DFT results

formula  case  theory  remark  result
crystalline Nb/ZrO2 interface  -  DFT-r2SCAN  a learned potential made the glass; this method failed its lab check  effective work function 3.579 eV
R-3 MgPSe3(0001) on F-43m ScPdSb(110)  -  r2SCAN+rVV10  -  ideal work of separation (W_sep) 0.64 J/m^2; d_min (film–substrate) 2.56 Å; interface dipole potential 0.67 eV
RuO2(110) (rutile structure)/Al(001) interface  -  r2SCAN+rVV10  -  vertical distance across the interface 0.73 Å
Pnma BaI2(001) on Pnma BaCl2(001)  -  r2SCAN+rVV10  -  ideal work of separation (W_sep) 0.39 J/m^2; d_min (film–substrate) 3.22 Å; interface dipole potential 0.94 eV
tetragonal LaOF(100)/cubic FeCo(110) junction  -  r2SCAN+rVV10  this method missed its lab check  film material's bulk static relative permittivity normal to the interface 14.9; electronic contribution to the film material's bulk dielectric constant along the normal 3.55
Al0.7Ta0.3O1.31N0.33 gate dielectric on GaN  -  r2SCAN with hybrid band edges  a learned potential made the glass  ΔEv (barrier for holes) 0.436 eV
SiO2(110) (rutile structure)/TiN(001) interface  -  r2SCAN+rVV10 with HSE06 band edges  -  barrier height ΦBn 3.38 eV
CoSn2/GaAs(110)  -  DFT-r2SCAN  -  interface energy E_int 0.74 J/m^2
crystalline Ti3MoC4/Al2O3 interface  -  DFT-r2SCAN  a learned potential made the glass  metal work function after separation from the dielectric 3.828 eV; W_sep (unrelaxed) 0.979 J/m^2
hexagonal Zr3Al3C5(0001)/hexagonal SrCuAs(0001) junction  -  r2SCAN+rVV10  -  d_min (film–substrate) 2.80 Å; interface dipole potential 1.59 eV
HfSiO4(101) (zircon structure)/Nb(110) interface  -  r2SCAN+rVV10 with HSE06 band edges  -  barrier height ΦBn 2.82 eV
hexagonal WN(10-12)/tetragonal BaWO4(001) junction  -  r2SCAN+rVV10  -  d_min (film–substrate) 1.96 Å; interface dipole potential 0.92 eV
trigonal GeO2(10-10)/orthorhombic PbZrO3(011) junction  -  r2SCAN+rVV10  -  ideal work of separation (W_sep) 1.92 J/m^2; d_min (film–substrate) 1.72 Å; interface dipole potential 1.07 eV
ZrRu/ZnSe(001)  -  r2SCAN with HSE06 band edges  this method failed its lab check  barrier height ΦBn 0.66 eV; barrier height ΦBp 1.63 eV
Be substituting for Ga at the HfN(111)/GaN(0001) interface  0.71×10¹⁴ cm⁻²  DFT-r2SCAN  another sort of site lies lower; the reference site may not be converged; an idealized interface; this method failed its lab check on Si and Ge  interface segregation energy with respect to a bulk-like site in GaN -0.33 eV
AlGaO3 gate dielectric on GaAs  -  dielectric-dependent PBE0  a learned potential made the glass; this method failed its lab check  calculated electronic band gap of the insulating layer 5.827 eV
monoclinic Zn2V2O7(021)/cubic ZnS(110) junction  -  r2SCAN+rVV10  -  ideal work of separation (W_sep) 0.64 J/m^2; d_min (film–substrate) 2.03 Å; interface dipole potential 0.21 eV
Fm-3m Ag(111) on C2/c BeP2(110)  -  r2SCAN+rVV10 with HSE06 band edges  this method failed a lab check: a barrier's change between two metals on one substrate  barrier height ΦBn 0.75 eV; barrier height ΦBp 0.80 eV
Pm-3m VIr3(110) on Imma Ca3GeO(001)  -  r2SCAN+rVV10  -  d_min (film–substrate) 2.64 Å; interface dipole potential 2.67 eV
MoPt2Si3/α-Ga2O3(11-20)  -  DFT-r2SCAN  -  interface energy E_int -0.97 J/m^2
Mg0.9Sm0.1O1.05 gate dielectric on Si3Ge  -  DFT-r2SCAN  a learned potential made the glass; this method failed its lab check  dielectric film density 3.702 g cm⁻³; electronic dielectric constant of the gate insulator 3.087
hexagonal TaB2(10-12)/trigonal Se(10-10) junction  -  r2SCAN+rVV10  -  d_min (film–substrate) 1.99 Å; interface dipole potential -0.49 eV
orthorhombic Ni3B(011)/zinc-blende ZnTe(110) junction  -  r2SCAN+rVV10  -  d_min (film–substrate) 2.28 Å; interface dipole potential 0.48 eV
YPt2/3C-SiC(110)  -  DFT-r2SCAN  -  interface energy E_int 1.70 J/m^2